Simulation summary

R-3m GeSb2Te4(0001) on Fm-3m PrN(100) by r2SCAN+rVV10 => work of separation 0.63 J/m², shortest distance across 2.15 Å, interface dipole 1.32 eV
Fm-3m HoAs(100) on P31c Ge3N4(10-10) by r2SCAN+rVV10 (remark: this method failed a lab check: work of separation) => work of separation 1.55 J/m²
monoclinic Y₂GeO₅(101̄) grown on monoclinic V₂O₅(001) by r2SCAN+rVV10 => work of separation 0.35 J/m², shortest distance across 2.50 Å, interface dipole 0.00 eV
I-42d ZnSnAs2(101) on I-42d CdSnP2(101), fit 3 by r2SCAN+rVV10 => work of separation 1.63 J/m², shortest distance across 2.37 Å, interface dipole 0.11 eV